Calculated properties

InGaZnO4 (P2/m), complex formed by substitutional Li on the Zn site and a H interstitial defect, Ga and Zn ordered in rows, charge 0, atom: Li with 1 H at 1.82 Å and 5 O at 1.89 to 2.19 Å, part of the defect by PBEsol ΔSCF on r2SCAN geometries (remark: such values missed their lab check, which had only other elements) -> Li 1s core-level binding energy shift relative to substitutional Li on the Zn site in charge state -1 0.72 eV
diamond cubic Si, complex formed by B on a lattice site and a Li interstitial defect, charge 0, atom: Li with 1 B at 2.20 Å and 9 Si at 2.44 to 2.80 Å, part of the defect by PBEsol ΔSCF on r2SCAN geometries (remark: such values missed their lab check, which had only other elements; one k-point can split like atoms by about 0.3 eV) -> Li 1s BE shift referenced to the Li_i defect with charge +1 -0.59 eV
B4 ZnO, complex formed by substitutional Li on the Zn site and substitutional Si on the Zn site, charge +1, atom: Li with 4 O at 1.92 to 2.22 Å, part of the defect by r2SCAN ΔSCF (remark: such values missed their lab check, which had only other elements) -> Li 1s core-level binding energy shift relative to substitutional Li on the Zn site in charge state -1 1.12 eV, initial-state contribution to the Li 1s core-level shift relative to substitutional Li on the Zn site in charge state -1 1.07 eV, final-state contribution to the Li 1s core-level shift relative to Li on the Zn site in charge state -1 0.05 eV